Simulation summary

r2SCAN gives an In atom (bonded to 5 O; 3.25 Å from the defect) at interstitial H (charge +1; as a hydroxyl; nearest metals Ga at 2.3 Å, Ga at 2.7 Å, Zn at 2.7 Å, In at 2.8 Å and Zn at 3.0 Å) in non-crystalline InGaZnO4 formed by cooling at 270 kelvin per picosecond (remark: such values missed their lab check, which had only other elements; a learned potential made the glass) a quadrupole coupling constant C_Q of ¹¹⁵In of 188 MHz and a η (EFG) of 0.83.
LAK on r²SCAN geometries predicts that an In atom (bonded to 6 O; 2.78 Å from the defect) at interstitial H (charge +1; as a hydroxyl; nearest metals Zn at 2.3 Å, Zn at 2.6 Å, Zn at 2.7 Å, In at 2.8 Å and In at 2.8 Å) in amorphous indium gallium zinc oxide with an atomic ratio of In:Ga:Zn = 4:2:3 (remark: such values missed their lab check, which had only other elements; a learned potential made the glass) has a quadrupole coupling constant C_Q of ¹¹⁵In of 157 MHz.
LAK on r²SCAN geometries predicts that an In atom (bonded to 5 O at 2.04 to 2.24 Å) (the lower in coupling of 2 such) in amorphous ternary oxide containing indium and zinc in a mole ratio of 2 to 1 (defect-free, quenched sample 2) (remark: such values missed their lab check, which had only other elements; a learned potential made the glass) has a quadrupole coupling constant C_Q of ¹¹⁵In of 110 MHz.
LAK on r²SCAN geometries predicts that an In atom (bonded to 5 O and 1 H; to 6 O without the defect; 2.04 Å from the defect) at an O vacancy holding two H (charge 0; as two H on metals; the missing O was bonded to 2 In, 1 Ga and 1 Zn; nearest metals In at 2.1 Å, In at 2.1 Å, Ga at 2.3 Å, Zn at 2.8 Å and Ga at 3.3 Å) in amorphous In-Ga-Zn oxide (In:Ga:Zn = 3:1:2) (remark: such values missed their lab check, which had only other elements; a learned potential made the glass; includes a lasting rearrangement of the glass; the sign means little, as η is near 1) has a quadrupole coupling constant C_Q of ¹¹⁵In of 158 MHz.